crystal; space group; case; method; remark; result
Ga1 Mg1 Ni1 Ru1; F-43m, No. 216; at the lattice parameters of RuNiZnGa; rVV10; -; "density of states within about 0.2 eV of the Fermi level 0.414 states/eV per atom; mean Fermi velocity 5.380 10⁵ m/s; largest spin moment on one atom 0.000 μB"
Al1 Cu1 Ti1 Zn1; F-43m, No. 216; -; GGA-PBEsol; -; elastic Debye temperature 399.3 K
TiNbCoSi2; I-4m2; at 5 GPa; r²SCAN; -; net magnetic moment 0.5 μB/atom
Al4AsP3; Amm2; -; HSE06; -; theoretical band gap 2.0 eV
Al1 H6 Ni1; R-3, No. 148; -; GGA-PBEsol; -; bulk modulus 33 GPa
Cl4 Po3 Te1; Cm, No. 8; -; LDA; doubtful: it relaxed to a cell whose proportions differ from the given one's by over 8%; bulk modulus 21 GPa
Cd1 Pb4 S1 Te4; R-3m, No. 166; -1.6% equibiaxial strain in (0001); HSE06; -; volume 31 Å³/atom
Cd1 Cu2 Se2 Si1 Te2; C2, No. 5; -; HSE06; -; "lattice constant a 12.79 Å; lattice constant b 5.964 Å; lattice constant c 5.948 Å; density 5.563 g/cm³; mean distance to the nearest neighbour 2.447 Å; β of the conventional cell 116.4 °"
Ag1 Cu1 Hg1 Se2 Sn1 Te2; C2, No. 5; -; LAK; -; density of states within about 0.4 eV of the Fermi level 0.133 states/eV per atom
Cl2 Li1 O4 Sb3; Amm2, No. 38; -; HSE06; without LO-TO splitting; highest zone-center phonon frequency 586 cm-1
ZnInAsSe; R3m; +1% biaxial strain in the (0001) plane; r²SCAN; -; volume 26 Å³/atom
Al2 Cu4 Sc1 Ti1; P4/mmm, No. 123; -; PET-OMat-S (machine-learned potential); -; formation energy -0.4 eV/atom